Calculated properties

crystal  space group  case  method  remark  result
monoclinic NbBa₂N₃  No. 15  -  HSE06  -  average volume per atom 20 Å3/atom
orthorhombic CdSeO₄ (cadmium selenate)  No. 31  (100) face, 9.9 Å film  r2SCAN  -  surface formation energy 0.4 J/m²
tetragonal Al₂Ru₃Ti  No. 123  neutral Al-on-Ti antisite defect, 24-atom cell, from the pure elements  HSE06  doubtful: it includes the strain energy of another functional's geometry  E_form 0.5 eV
monoclinic Rh₇Nb₃  No. 12  -  PBEsol  -  average volume per atom 15 Å3/atom
orthorhombic GaZnMg₆  No. 38  Cd-on-Ga substitution, 1 in 8  HSE06  -  DOS within ~0.4 eV of E_F 0.327 states/eV per atom
hexagonal SnPdZr  No. 194  -  SevenNet-0 (machine-learned potential)  -  incompressibility 127 GPa
B11 AuTi  No. 129  Re-on-Ti substitution, 1 in 16  r²SCAN+SOC  -  energy of substitution 1.6 eV
tetragonal In₂MgGeN₄  No. 121  -  DD-r²SCANH  -  calculated largest energy gap near the Fermi level 2.335 eV; calculated highest occupied to lowest unoccupied eigenvalue gap 2.335 eV
Sr2Cu4GaSn3  P-4m2  neutral Xe interstitial, 30-atom cell  MS-B86bl  -  DOS within ~0.4 eV of E_F 0.349 states/eV per atom
rhombohedral IrCa₄O₆  No. 167  Si-on-O substitution, 1 in 24  r²SCAN0  doubtful  calculated largest energy gap near the Fermi level 1.509 eV
tetragonal RhFeBaP₂  No. 119  neutral Rh-on-Fe antisite defect, 25-atom cell, from the pure elements  PBEsol  -  E_form -0.5 eV
orthorhombic W₂MoO₈  No. 38  Nb-on-W substitution (7-fold site), 1 in 6  SOGGA11  -  DOS within ~0.4 eV of E_F 0.222 states/eV per atom
tetragonal MgC₂ (magnesium acetylide)  No. 136  Nb-on-Mg substitution, 1 in 16  LDA  doubtful: it includes the strain energy of another functional's geometry  energy of substitution 1.2 eV
tetragonal Au₂PdCr  No. 123  neutral Pd-on-Au antisite defect, 32-atom cell, from the pure elements  PBEsol  -  E_form -0.2 eV
monoclinic V₂Ga₂O₇  No. 12  (110) face, 4.9 Å film  r²SCAN+rVV10  -  electron affinity (EA) 4.9 eV
Ca2YZn3  P4/mmm  (110) surface, 10.1 Å film  PET-OMAD-S (machine-learned potential)  -  surface formation energy 0.7 J/m²
rhombohedral ZrBi₂CaO₆  No. 146  neutral Zr-on-Bi antisite defect (site 2 of 2), 30-atom cell, from the pure elements  r2SCAN  -  E_form -5.3 eV
NaBa2RuO6  Fm-3m  -  PBEsol  -  stiffness matrix element C44 40.95 GPa; maximum site-projected spin moment 0.217 Bohr magnetons; Poisson's ratio (Voigt–Reuss–Hill average) 0.280; longitudinal acoustic velocity (polycrystalline average) 5.123 km/s; transverse acoustic velocity v_T in polycrystalline form 2.832 km/s; Debye temperature from elastic constants 392.5 K
AuCu3In  Imma  (001) surface, 19.1 Å film  PBEsol  -  calculated VBM–CBM gap 0.0 eV
triclinic Al₄GaCu₇  No. 2  neutral Cu-on-Al antisite defect (next to 4 Al and 8 Cu), 24-atom cell  OFR2  -  DOS within ~0.4 eV of E_F 0.234 states/eV per atom
tetragonal Pt₃YAs  No. 107  (100) face, 4.0 Å film  LDA  doubtful: it includes the strain energy of another functional's geometry  surface formation energy 1.6 J/m²
CdZn3S3Se  P1  -  PBEsol+D3  -  calculated VBM–CBM gap 1.6 eV
orthorhombic LiS (lithium disulfide)  No. 69  -  optB88-vdW  -  harmonic mean of the directional hole effective masses 0.855 m₀
orthorhombic Hg₂AgYb₃Ge₃  No. 38  -  PBEsol  -  ΔH_f -0.6 eV per atom